Task: estimate the transition-state theory on r2SCAN+rVV10 result for the reaction Si-Si + H2 → Si-H + H-Si of one molecule with one Si-Si bond in Si-rich a-SiN:H with 13 at.% H (Si₅₂N₅₆H₁₆ model) (at one 2.37 Å bond picked as typical, with the attacked Si bonded to 2 N and 2 Si, and the leaving Si to 1 H, 2 N and 1 Si at angles of 100°, 114° and 119° to the bond) (remark: not checked against measurements; the glass is a bond-switching model; other bonds change too; the highest of 2 saddles; a higher saddle may lie on the way; no tunnelling or back reaction).
Answer: lg A at 25 °C (prefactor A in s⁻¹, incl. ZPVE contribution) 11.4, log10 of the first-order rate constant in s⁻¹ at 400 °C for a molecule adjacent to the bond -10.3, log10 of the number of reactions per bond per second at 400 °C when equilibrated with the gas at 1 bar -14.1, lg A at 400 °C (prefactor A in s⁻¹, incl. ZPVE contribution) 11.1, log10 of the first-order rate constant in s⁻¹ at 900 °C for a molecule adjacent to the bond -1.4 and log10 of the number of reactions per bond per second at 900 °C when equilibrated with the gas at 1 bar -5.2

Task: estimate the transition-state theory on r2SCAN+rVV10 result for the reaction Si-O + NH3 → Si-NH2 + H-O of one molecule with one Si-O bond in reduced-density amorphous SiO₂ (at one 1.63 Å bond picked for a low transition state, with the attacked Si bonded to 4 O, and the leaving O to 2 Si at an angle of 125° to the bond) (remark: not checked against measurements; the glass is a bond-switching model; no tunnelling or back reaction).
Answer: lg A at 900 °C (prefactor A in s⁻¹, incl. ZPVE contribution) 13.4

Task: estimate the transition-state theory on r2SCAN+rVV10 result for the reaction Hf-O + H2 → Hf-H + H-O of one molecule with one Hf-O bond in a-Hf₂Si₂O₅N₂ (at one 2.17 Å bond picked as typical, with the attacked Hf bonded to 6 O and 1 N, and the leaving O to 1 Si and 2 Hf at angles of 98° and 121° to the bond) (remark: not checked against measurements; a learned potential made the glass; other bonds change too; includes the molecule's move from another atom, where it may react more easily; the attacked bond doesn't fully break; no tunnelling or back reaction).
Answer: lg A at 25 °C (prefactor A in s⁻¹, incl. ZPVE contribution) 13.4, lg A at 400 °C (prefactor A in s⁻¹, incl. ZPVE contribution) 13.0 and lg A at 900 °C (prefactor A in s⁻¹, incl. ZPVE contribution) 12.8

Task: estimate the transition-state theory on r2SCAN+rVV10 result for the reaction Si-Si + NH3 → Si-NH2 + H-Si of one molecule with one Si-Si bond in amorphous SiOₓ with x = 1.75 (modelled as Si40O70) (at one 2.37 Å bond picked for a low transition state, with the attacked Si bonded to 2 O and 2 Si, and the leaving Si to 3 O and 1 Si at angles of 103°, 112° and 117° to the bond) (remark: not checked against measurements; the glass is a bond-switching model; other bonds change too; no tunnelling or back reaction).
Answer: lg A at 900 °C (prefactor A in s⁻¹, incl. ZPVE contribution) 13.7